r2SCAN predicts that Hf6IrSe2 (P-62m) has a product of resistivity and electron mean free path along the least favourable axis of 62.8 ×10⁻¹⁶ Ω m².

r2SCAN predicts that intermetallic Au2InSn (Pm) has a product of resistivity and electron mean free path along the least favourable axis of 12.6 ×10⁻¹⁶ Ω m².

r2SCAN predicts that intermetallic Mn6NiPt (P4/mmm) has a product of resistivity and electron mean free path along the least favourable axis of 17.9 ×10⁻¹⁶ Ω m² and a charge-current spin polarization Pj of -1 %.

r2SCAN predicts that Ge1 Ni2 Si1 (Pmn2_1) has a product of resistivity and electron mean free path along the least favourable axis of 15.3 ×10⁻¹⁶ Ω m².

r2SCAN gives intermetallic Sc2Ni2In (Cmmm) a product of resistivity and electron mean free path along the least favourable axis of 25.7 ×10⁻¹⁶ Ω m².

r2SCAN predicts that intermetallic La2CuIn7 (P4mm) has a product of resistivity and electron mean free path along the least favourable axis of 56.8 ×10⁻¹⁶ Ω m².

r2SCAN predicts that Ni2HfSn (P63/mmc) has a product of resistivity and electron mean free path along the least favourable axis of 19.5 ×10⁻¹⁶ Ω m².

r2SCAN predicts that intermetallic Sr2Mg3Zn (R-3m) has a product of resistivity and electron mean free path along the least favourable axis of 14.8 ×10⁻¹⁶ Ω m².

r²SCAN+rVV10 gives Ag3Sn4Te8 (silver tin telluride) (C2/m) a product of resistivity and electron mean free path along the least favourable axis of 26.1 ×10⁻¹⁶ Ω m².

r2SCAN gives intermetallic Ca3ScRh8 (R3m) a product of resistivity and electron mean free path along the least favourable axis of 11.2 ×10⁻¹⁶ Ω m².

r2SCAN predicts that Na3Mn3CrSe8 (R-3m) has a product of resistivity and electron mean free path along the least favourable axis of 115 ×10⁻¹⁶ Ω m² and a charge-current spin polarization Pj of 100 %.

r2SCAN predicts that Mn2Co4GaSi (R-3m) has a product of resistivity and electron mean free path along the least favourable axis of 17.2 ×10⁻¹⁶ Ω m² and a charge-current spin polarization Pj of 86 %.